DFT results

triclinic BaCaMgWN4 (space group P-1, no. 2)
functional: Boltzmann equation in r2SCAN
share of the lattice thermal conductivity that is tunnelling between modes at 300 K by the Boltzmann equation in r2SCAN: 7.88 %
ratio of the best direction's lattice thermal conductivity to the worst's at 300 K by the Boltzmann equation in r2SCAN: 1.85
lattice thermal conductivity in its worst direction at 300 K by the Boltzmann equation in r2SCAN: 2.95 W/(m K)
mean width of the phonons, as a share of their frequency, in r2SCAN at 300 K: 1.6 %
mean lattice thermal conductivity at 300 K by the Boltzmann equation in r2SCAN: 4.36 W/(m K)

monoclinic VWO4 (vanadium tungsten oxide) (space group C2/m, no. 12)
functional: r2SCAN+U
shear modulus: 58 GPa
Young's modulus: 156 GPa

kagome CoSn(10-10) slab
functional: r2SCAN
surface energy: 1.15 J/m2

tetragonal Sc2InGe2 (scandium indium germanide) (space group P4/mbm, no. 127)
functional: r2SCAN
shear modulus: 26 GPa
Young's modulus: 71 GPa

ZnAlPSe (space group R3m)
functional: r2SCAN+rVV10
bulk modulus: 79 GPa

AgMg2AlTe4 (space group Pmn21)
functional: HSE06+D3
formation energy: -0.67 eV/atom

KInSb4 (space group C2), temperature: 600, bands: hse06, carriers: electrons, doping: 19
functional: strained cells' levels (r2SCAN, without spin-orbit coupling)
electrons' deformation potential: 1.8 eV

cubic Y2Ge2O7 (yttrium pyrogermanate) (space group Fd-3m, no. 227), temperature: 300
functional: Boltzmann equation in PET-MAD, on a structure that the potential relaxed and DFT didn't
share of the lattice thermal conductivity that is tunnelling between modes at 300 K by the Boltzmann equation in a learned potential: 8.00 %
share of the heat-carrying phonons' scattering that is by four-phonon collisions at 300 K by the Boltzmann equation in a learned potential: 11.0 %
free path beyond which half of the heat is carried at 300 K by the Boltzmann equation in a learned potential: 48.3 nm
lattice thermal conductivity along a at 300 K by the Boltzmann equation in a learned potential: 7.69 W/(m K)
lattice thermal conductivity along b at 300 K by the Boltzmann equation in a learned potential: 7.69 W/(m K)
lattice thermal conductivity along c at 300 K by the Boltzmann equation in a learned potential: 7.69 W/(m K)